{"formula": "hydroxylated monoclinic ZrO2(-111), with 4.5 bridging OH per nm²", "case": "Zr atom (in C9H17N2O3Zr; bonded to 2 N and 3 C, and to 2 O of the surface) of the adsorbed product of the step O-Zr(C5H5)(NMe2)2* + O3 → O-Zr(NMe2)2(C5H5O3)* (earlier: ZrCp(NMe2)3 binds at O-H and loses NMe2 as HNMe2), coverage 0.75 per nm²", "xc": "PBEsol ΔSCF on r2SCAN+rVV10 geometries", "remark": "its lab check passed, but had no case like this; the product may have lower forms; less sure for a transition metal in a compound", "ΔBE(Zr 3d5/2) vs. the substrate peak [eV]": -0.73}